DFT results

Within r2SCAN-D4//ωB97X-D3(BJ), the gas-phase reaction MoO2Br2 + cyclo[NHSiH2NHSiH2] → MoO2(NHSiH2NHSiH2Br)Br (second reactant: a molecular model of a silazane ring of two Si; surface modeled: silicon nitride) (remark: not checked against measurements; a structure keeps a stray imaginary mode) is found to have a ΔH‡ (298 K, singlet path, vs. separated reactants) of -2.0 kJ mol⁻¹.

Within ωB97M-V//ωB97X-D3(BJ), the gas-phase electron-impact dissociative ionization IrOI2 + e⁻ → I⁺ + IrOI + 2e⁻ (remark: not checked against measurements; includes a large, rough spin-orbit shift; a ground state's spin is unsure; spin-contaminated) is found to have a reaction threshold energy from thermochemistry at 0 K of 12.45 eV.

Within ωB97M-V//ωB97X-D3(BJ), the gas-phase dissociation InMe3(NHMe2)⁻ (in loosely held pieces) → InMe2(NHMe2)⁻ (as loosely held pieces) + CH3 (remark: not checked against measurements; the ion is at best metastable; a dipole-bound anion wouldn't show in this basis) is found to have an energy change on dissociation at 0 K of 1.71 eV.

Within PBE0-D3(BJ) on r2SCAN+rVV10 geometries, one NH3 molecule in organosilicate glass (SiCOH) with one methyl group to each Si (modelled as Si22C22O33H66) (at one cell's lowest site, centred 2.51 Å from the nearest atom of the undisturbed glass, closest contact H to O 2.35 Å) (remark: not checked against measurements; the glass is a bond-switching model) is found to have a ΔE_sol (free gas → dissolved state, negative if exothermic) of -0.45 eV.

A Zn atom (neighbours O at 1.93, 2.00 and 2.02 Å; H at 1.70 Å; nearest metal Zn at 2.72 Å; 1.7 Å from the defect) at an O vacancy holding one H (charge -1; as H on metal; the missing O was bonded to 1 In, 1 Ga and 1 Zn; nearest metals Zn at 1.9 Å, In at 2.2 Å, Ga at 2.4 Å, Ga at 3.0 Å and Ga at 3.4 Å) in amorphous oxide with a metal composition of In:Ga:Zn = 2:1:1 was studied in LAK on r2SCAN geometries (remark: such values missed their lab check; a learned potential made the glass; metals trap two of the electrons, and in HSE06 such forms are almost never as stable as charge +1; includes a lasting rearrangement of the glass), where its ⁶⁷Zn NMR quadrupolar coupling parameter C_Q equals 18.6 MHz and its asymmetry η_Q of the quadrupole coupling tensor equals 0.88.

Within ωB97M-V without VV10//ωB97X-D3(BJ), gaseous CrOF2 (name: difluorooxochromium) (remark: not checked against measurements) is found to have an average static electronic dipole polarizability of 4.80 Å^3.

the Cl_O defect in a-In-Ga-Zn-O with a cation ratio of In:Ga:Zn = 1:1:2 (O site, original bond lengths 1.90 Å (Ga), 2.08 Å (Zn), 2.09 Å (In), 2.25 Å (Zn)) was studied in r2SCAN meta-GGA (remark: a learned potential made the glass; not checked against measurements; one site in one model; in a larger cell the conduction band may take its electrons; includes a lasting rearrangement of the glass), where its (+1/-1) level's depth below the conduction band minimum equals -0.67 eV.

O_i defect in amorphous In-Ga-Zn oxide, cation ratio In:Ga:Zn = 1:3:2 (at a site where it rests at charge 0 as a peroxide ion, with O bonded to Zn at 1.98 Å, Zn at 2.07 Å, and O bonded to Ga at 1.85 Å, Ga at 2.13 Å) was studied in HISS (remark: a learned potential made the glass; not checked against measurements, and a related check on crystals missed; one site in one model; includes a lasting rearrangement of the glass), where its (0/-2) level's depth below the conduction band minimum equals 1.57 eV and its (0/-2) level relative to the valence band maximum equals 2.30 eV.